[r2SCAN] BaMg9Au2 (I41/amd): hyperbolic window width = 0.00 eV, interband ε_2 averaged over 800–2500 nm = 55
[r²SCAN+U] NiSeO2 (P1, no. 1): mean atomic volume = 14.7 Å^3/atom